At the r2SCAN+rVV10 level, Au3FeCl6 [R-3] shows a largest atom-resolved magnetic moment of 3.92 μ_B, a saturation magnetization of 0.00 T and an energy by which FM order is favored over the best competing order of -11 meV per magnetic atom.